Computed values

orthorhombic Al₄InP₃As₂ [Imm2, no. 44], zinc substituting for aluminum (site 3 of 4), 1 in every 12 substituted by DFT (PBEsol) -> theoretical widest gap near the Fermi level 1.236 eV, theoretical gap between filled and empty levels 0.000 eV